DFT results

Q: What does HSE06 give for the (010) surface of Au3InSbBi in P21/m (6.1 Å film) (remark: doubtful: it includes the strain energy of another functional's geometry)?
A: The surface energy is 0.5 J/m².

Q: What does PET-OMat-S (machine-learned potential) give for the Cu1 Ge1 Sr1(11-20) surface in P63/mmc, hexagonal (4.1 Å film)?
A: The surface energy is 0.8 J/m².

Q: What does sX-LDA give for the Lu1 Na1 Se2(11-20) surface in R-3m, rhombohedral (10.0 Å film) (remark: doubtful: it includes the strain energy of another functional's geometry)?
A: The surface energy is 0.9 J/m².

Task: estimate the r²SCAN+D4 result for the Al2 As3 In1(010) surface in Cc, monoclinic (6.2 Å film).
Answer: surface energy 0.9 J/m²